Computed values

Within r²SCAN, Co₅Pt₄ (space group Cmcm, #63) is found to have a largest atom-resolved magnetic moment of 2.17 μ_B, a Js of 1.14 T, an abs((N_↑ − N_↓)/(N_↑ + N_↓)) at EF of 54 % and an E(lowest non-FM order) − E(FM) of 48 meV per magnetic atom.
Within r2SCAN+rVV10, Ag₂WS₄ (silver tungsten sulfide) (space group I4̄2m, #121) (non-spin-polarized) is found to have a mass per unit volume of 5.23 g/cm³ and an E_coh per atom of 4.21 eV per atom.
Within HSE06, NaZn₃GaSe₅ (space group P2₁3, #198) is found to have a calculated Eg of 2.34 eV.
Within a search for surface states (r2SCAN), MgZnBe₂Te₄ (space group P2/m, #10) (remark: may differ on a face or cut of like energy) is found to have a calculated energy depth to which empty surface states extend into the bandgap of 0.02 eV, a calculated energy by which filled surface states extend into the bandgap of 0.25 eV and a calculated portion of the bandgap spanned by surface states of 0.27 eV.
Li12Al13O26 (space group P1) was studied in r²SCAN, where its formation enthalpy equals -2.90 eV per atom.
CsCe₁₂O₂₄ (space group R3̄, #148) was studied in r²SCAN, where its bulk modulus B0 equals 150 GPa.
Within HSE06, CaHfN₂ (space group I4₁/amd, #141) is found to have a calculated Eg of 1.07 eV.
La₄GaTe₃ (space group P2/c, #13) was studied in r2SCAN+rVV10, where its mass per unit volume equals 6.25 g/cm³, its E_hull (compound itself excluded from the hull) equals 9 meV atom⁻¹, its E_coh per atom equals 4.99 eV per atom and its total DOS at the Fermi energy equals 0.38 per eV per atom.
Ti₁₆Ge₈O₄₇Te (space group P1, #1) was studied in HSE06, where its net magnetization equals 0.00 Bohr magnetons per atom.
the Na₄Sn₃GeP₄ (011̄5) surface (space group R3m, #160) was studied in r2SCAN+rVV10 (remark: may be polar), where its surface energy per unit area equals 0.69 J/m^2.
Within r²SCAN, the Ta₁₉Pt₃Zn₈ (111) surface (space group Cm, #8) is found to have a surface energy per unit area of 2.45 J/m^2.
Within r²SCAN, V₂W (space group P3̄m1, #164) is found to have an average volume per atom of 14.1 Å³/atom.
AgIn5Se4S4 (space group F-43m) was studied in r2SCAN+rVV10, where its mass per unit volume equals 5.47 g/cm³, its E_hull (compound itself excluded from the hull) equals 32 meV atom⁻¹, its E_coh per atom equals 3.47 eV per atom and its total DOS at the Fermi energy equals 0.06 per eV per atom.
BaTh(BO₃)₂ (space group R3̄, #148) was studied in PBEsol, where its net magnetization equals 0.00 Bohr magnetons per atom.
Within r²SCAN, IrPd₈Au₃Sb₁₂ (space group P3̄1m, #162) is found to have a net magnetization of 0.00 Bohr magnetons per atom.
RbNbSe2 (space group P63/mmc) was studied in r2SCAN+rVV10, where its net magnetization equals 0.00 Bohr magnetons per atom.
GdLuScH₃O₃ (space group Imm2, #44) was studied in HSE06, where its largest atom-resolved magnetic moment equals 6.84 μ_B, its Js equals 0.00 T and its E(lowest non-FM order) − E(FM) equals -1 meV per magnetic atom.
Within r²SCAN, Ta₄PbC₂PS₂ (space group P6̄m2, #187) is found to have a bulk modulus B0 of 133 GPa.
LiAlP₂Se₆ (space group P3̄1c, #163) was studied in HSE06, where its calculated Eg equals 2.80 eV.
TbLuBr3 (space group C2/m) (compare: mixture) was studied in RPBE against the same mixture relaxed again, where its energy above the competing-phase mixture (RPBE) equals 49 meV atom⁻¹.
Within HSE06, Ba₂CaTeO₆ (space group Fm3̄m, #225) is found to have a calculated lowest direct bandgap of 5.22 eV and a calculated Eg^SOC of 5.22 eV.
Within r²SCAN, V₂TeO₇ (space group P2₁2₁2, #18) is found to have a mass per unit volume of 3.39 g/cm³ and an E_coh per atom of 5.18 eV per atom.
MnAl7F24 (space group P-1) was studied in r2SCAN0, where its average volume per atom equals 10.8 Å³/atom.
Within r²SCAN, V13O16 (space group I-43m) is found to have a largest atom-resolved magnetic moment of 1.81 μ_B, a Js of 0.00 T, an abs((N_↑ − N_↓)/(N_↑ + N_↓)) at EF of 0.00 % and an E(lowest non-FM order) − E(FM) of -222.2 meV per magnetic atom.